At the r²SCAN+rVV10 level, an isolated Mo adatom on strained Ag(111) (in-plane ε<sub>xx</sub> = ε<sub>yy</sub> = −1.5%) shows a minimum adatom–Ag distance in the ground-state adsorption geometry of 2.83 Å, a vertical distance above the outermost atom of the clean surface, at the minimum-energy site of 2.25 Å, a net atomic charge from Bader analysis at the most stable site of 0.38 e, an absolute Hirshfeld spin moment of the adatom at its most stable site of 4.68 μ_B and an E<sub>hcp</sub> − E<sub>fcc</sub> of 0.008 eV.